Computed values

Within DFT-PBEsol, Al3BSb4 (P-43m) is found to have an energy of mixing from BSb and AlSb in the F-43m structure of 111.3 meV/atom.

Within DFT-PBE, AlB₃Sb₄ (No. 215) is found to have an energy of mixing from BSb and AlSb in the F-43m structure of 176.6 meV/atom.